Simulation summary

- Al2SbAs in P-4m2, O on As's site, an ordered alloy: r2SCAN+rVV10 distance from the O atom to its nearest neighbour, Al (charge -1) 1.84 Å, displacement of the O atom from the lattice site (charge -1) 0.91 Å
- O2 adsorbed on GaN(0001), with three Cl for every four top Ga atoms, coverage 0.95 per nm², intact: rev-vdW-DF2//r2SCAN+rVV10 (remark: not checked against measurements; the slab has an unscreened polarization field) adsorption energy (negative if bound) -0.08 eV
- (001)Si/Si$_4$O$_5$N$_2$ structure, Si atom (bonded to 3 O at 1.59 to 1.78 Å and 1 Si at 2.32 Å; 1.7 Å from the defect's centre; 0.9 Å into the amorphous Si4O5N2 from the interface) at an N vacancy (charge +1; 1.9 Å into the amorphous Si4O5N2 from the interface) in a stack: PBEsol ΔSCF on HSE06 geometries (remark: atoms' shifts narrowly missed their lab check; one small model of the interface; atoms move off their sites; the frozen core made Si's shifts 12% too large in test molecules; includes this model's interface dipole) core-level Si 2p binding-energy shift (relative to the mean line inside the Si without the defect) 3.02 eV, initial-state part of the Si 2p shift (relative to the mean line inside the Si without the defect) 1.82 eV, final-state (screening) part of the Si 2p shift (relative to the mean line inside the Si without the defect) 1.20 eV
- an O vacancy near the interface of GeO2 on Ge(111), 0.6 Å into the amorphous GeO2 from interface 1, at a site bonded to 2 Ge: HSE (remark: one site in one model; one charge is only metastable; this method missed its lab check) transition level above valence band of Ge (+1/0) -1.29 eV, transition level below conduction band of Ge (+1/0) 1.95 eV, transition level above valence band of amorphous GeO2 (+1/0) 2.03 eV, transition level below conduction band of amorphous GeO2 (+1/0) 3.16 eV, transition level above valence band of Ge (0/-1) 1.05 eV, transition level below conduction band of Ge (0/-1) -0.38 eV
- zinc-blende ZnSe, lithium-vacancy pair ($\mathrm{Li_{Zn}}$–$\mathrm{Va_{Se}}$), charge +1, C3v symmetry, local vibrational mode: the only one, 2-fold degenerate: RPBE at r2SCAN's lattice (remark: the structure may be metastable in r2SCAN) harmonic wavenumber (64-site cell, one k-point) 438 cm-1
- non-crystalline SiO$_2$ bearing 4.1 surface OH groups per nm², reaction O-H* + O-Sn(iPr)(NMe2)2* → (O)2Sn(iPr)(NMe2)* + HNMe2 (later ligand exchange; following O-H* + Sn(iPr)(NMe2)3 → O-Sn(iPr)(NMe2)2* + HNMe2; the grafted Sn is bonded to one O of the surface), 1.45 nm² cell: HSE06-D3(BJ)//r2SCAN+rVV10 (remark: one patch of a glass that a learned potential made) calculated gap of the thin slab with its surface states (before the step) 4.74 eV, highest occupied level of the slab (before the step, relative to vacuum) -5.71 eV, lowest unoccupied level of the slab (before the step, relative to vacuum) -0.97 eV, calculated gap of the thin slab with its surface states (at the transition state) 4.51 eV
- Zr monomer on Pt(100): r2SCAN+rVV10 distance to the nearest Pt atom (at its lowest site) 2.54 Å, height above the clean surface's outermost atom (at its lowest site) 1.68 Å, Bader charge (at its lowest site) 1.70 e, magnitude of its Hirshfeld spin moment (at its lowest site) 0.00 μB
- non-crystalline In–Ga–Zn oxide with [In]:[Ga]:[Zn] = 1:4:1, Ga atom (with a share of the trapped electrons; neighbours O at 1.94, 1.94, 1.95 and 2.22 Å; nearest metal Ga at 2.42 Å; 1.72 Å from the defect) at an O vacancy (charge 0; the missing O was bonded to 3 Ga; nearest metals Ga at 1.2 Å, Ga at 1.7 Å, Ga at 3.0 Å, Zn at 3.1 Å and Ga at 3.5 Å): r²SCAN (remark: such values missed their lab check; a learned potential made the glass) quadrupole coupling C_Q of ⁷¹Ga -18.4 MHz, field-gradient asymmetry η 0.30
- gas-phase abstraction pathway from Al(C$_2$H$_5$)$_3$ + O to Al(CH$_3$CH)(C$_2$H$_5$)$_2$ + OH: ωB97M-V//ωB97X-D3(BJ) Eckart tunneling factor at the highest transition state (100 °C) 1, Eckart tunneling factor at the highest transition state (200 °C) 1, Eckart tunneling factor at the highest transition state (300 °C) 1, Eckart tunneling factor at the highest transition state (400 °C) 1
- GaAl7N8 in Cm, Nb on Al's site, an ordered alloy, on the 4b site with 4 N neighbours at a mean 1.89 Å, in the growth that favours it most, with chemical potentials relative to the elements of -1.36 eV for Nb and -1.97 eV for Al: r2SCAN with HSE06 band edges (remark: the defect may not keep this charge in a larger cell; an unsure finite-size correction; not checked against measurements) formation energy with Fermi level at valence band top (charge -3) 20.05 eV
- substitution of Ti by Co at the coherent interface formed by C54 TiSi$_2$(001) and the O-terminated (0001) surface of α-quartz SiO$_2$, one solute atom per 0.59 nm², matched at 1:1 surface cells, rotated by 0.1°, SiO2 strained by -2.9% and -3.4%, with a the shortest axis and c the longest: GGA-PBEsol (remark: the same calculation in r2SCAN missed its lab check; an idealized interface, with no sites tried inside the SiO2; the conductor would break within itself first; the fracture surfaces are metastable; the bare oxygen-rich face may have a lower form) Rice-Wang change in the work of separation per solute atom (negative if embrittling) (solute on the TiSi2 fracture surface) -1.05 eV
- surface reaction SiH$_2$I$_2$* → SiH$_2$I* + I* over IrSi(011), Si-terminated, axes b < a < c, with a preadsorbed Cl density of 8.9 per nm², 1.57 nm² cell: r2SCAN+rVV10//rev-vdW-DF2 (remark: the same calculation in rev-vdW-DF2 missed its lab check on clean surfaces' barriers; DFT didn't follow the whole path) reverse activation barrier from the separately adsorbed products 2.15 eV
- hydrogen at the symmetric [001] tilt boundary Σ13 (510) of bcc tungsten, interstitial, 1.3 solute atoms per nm²: r2SCAN + Landauer transport (remark: this method missed its lab check on pure metals' clean boundaries; may not be converged) specific resistance added to the clean boundary's -0.048 fΩ m², specific resistance 0.740 fΩ m², mean electron reflection probability 39.4 %, Landauer conductance per area 0.5329 ×10¹⁵ S/m²
- 2H-tungsten diselenide in P6$_3$/mmc, oxygen-phosphorus pair ($\mathrm{O_{Se}}$–$\mathrm{P_{Se}}$), 2H polytype, at the measured lattice, charge 0, C1 symmetry, local vibrational mode: the 3rd highest of 7: GGA-PBEsol harmonic wavenumber 481 cm-1
- clean silicon (111) surface with a 2×2 array of adatoms, reaction In(CH3)3(g) → In(CH3)2* + CH3* (dissociative adsorption; In(CH3)2 goes to the Si rest atom and CH3 to the Si adatom) at an adatom and the nearest rest atom (bare Si and bare Si), 1.54 nm² cell: r2SCAN+rVV10 In-Si distance at the transition state (a bond that the reaction forms) 2.72 Å, C-Si distance at the transition state (a bond that the reaction forms) 2.71 Å, In-C distance at the transition state (a bond that the reaction breaks) 2.32 Å, lower bound on the transition state's imaginary frequency 137 cm-1
- fluorinated monoclinic HfO2(001), with 7.6 bridging F per nm², intact adsorbed Si2H6, coverage 0.95 per nm²: r2SCAN on r2SCAN+rVV10 geometries (remark: one of several forms of this termination; the surface is metastable, as it has a lower form) shift of the vacuum level by the adsorbate (relative to the adsorbate-free surface) -0.31 eV